DFT results

Sc4AsTe3 in No. 194, (10-10) slab by r2SCAN meta-GGA -> r2SCAN-calculated energy of nondissociative adsorption of H2 -0.21 eV